At the r2SCAN+rVV10 level, the reaction Si-O + NH3 → Si-NH2 + H-O of one molecule with one Si-O bond in amorphous SiOₓ with x = 1.5 (modelled as Si44O66) (at one 1.63 Å bond picked as typical, with the attacked Si bonded to 4 O, and the leaving O to 2 Si at an angle of 156° to the bond) (remark: this method missed its lab check on reaction energies; the glass is a bond-switching model) shows a reaction energy (from the free gas and the empty glass, negative if favourable) of 0.97 eV.
According to DFT-r2SCAN, the substitutional-interstitial Ge-O pair (Ge on the Cu site) in Cu (copper) (Fm-3m) (108-site supercell, pair separation 3.23 Å, 3 common host neighbors, O coordinated by 6 Cu) has a shortest O-Cu distance of 1.96 Å.
At the harmonic transition-state theory on r2SCAN+rVV10//rev-vdW-DF2 level, Al(C2H5)3(a) → Al(C2H5)2(a) + C2H5(a) on Al-terminated Al3Ti(110) with 2.9 adsorbed CH3CH(CH3)O per nm² (lateral cell area: 1.4 nm²) (remark: the same calculation in rev-vdW-DF2 missed its lab check on clean surfaces' barriers; the layer rearranges into a lower form than its reference; any barrier to entering the layer is left out; may be too fast, as any rise to the separated fragments isn't counted) shows a log10 of the reaction probability per collision from the gas (300 °C, if the layer doesn't block it) of -0.6.
At the DFT-HSE06 level, Mg on Hf's site next to Ta on Hf's site in HfO2 (Pca21) (charge -2, spin 1/2, about C1 symmetry, nucleus: Hf with 7 O at 2.05 to 2.25 Å, 3.56 Å from the atom with the most spin) (remark: the electron may be partly the host's own) shows a net spin on the atom (in its Voronoi cell) of 0.003 electrons and a net d spin on the atom (in its PAW sphere) of 0.003 electrons.